First-principles data

## GaAl4P5 [R3m, rhombohedral], (11-20) slab, 3.9 Å film
PBE+D4 results
calculated smallest valence-to-conduction band gap at the same k-point: 2.299 eV